First-principles data

| Compound | Space group | Method | Electron effective mass m* [m_e] |
|---|---|---|---|
| Na2TlSbF6 | R3 | r²SCAN | 0.75 |